Computed values

Within DFT-r2SCAN, the (10-10) surface of Sc2ZrN3 (P-3m1) (13.8 Å film) is found to have an E_vac − EF of 3.93 eV.
Within HSE12, a (11-20) slab of rhombohedral LiAuH2 (lithium gold hydride) (R-3m) (14.1 Å film) (remark: doubtful: the k-points may have missed a band edge, or a crossing of bands) is found to have an EA of 3.63 eV.